Simulation summary

oxidation of the Al–P bond in the AlP cluster model AlCl2(H2O)-PH2 by H2O2 in aqueous solution, 3 extra explicit H2O, [etchant] = 1 M, multistep oxidation pathway
functional: ωB97M-V/SMD//B3LYP-D4
remark: this method missed its lab check; includes the metal's uptake of water; the metal may hold too few waters
electronic energy of INT3 with respect to the isolated reactants, target bond still intact and a new group other than water coordinated to the metal: -120.2 kJ mol⁻¹
product complex (PC) electronic energy relative to infinitely separated reactants: -513.4 kJ mol⁻¹